Simulation summary

## Hf3ZrIr4Sn4 in No. 6
LDA results
remark: doubtful: it includes the strain energy of another functional's geometry
E_mix (ref. HfIrSn and ZrIrSn, both Pnma): 0.401 meV per atom